Q: What does DFT (r2SCAN) give for a (001)-oriented TiBaS4 surface [#15] (film 5.6 angstroms in thickness)?
A: The calculated smallest direct gap is 1.845 eV.

Q: What does hybrid DFT (HSE06) give for ordered PbS0.2Se0.6Te0.2 [#107]?
A: The calculated smallest direct gap is 0.860 eV.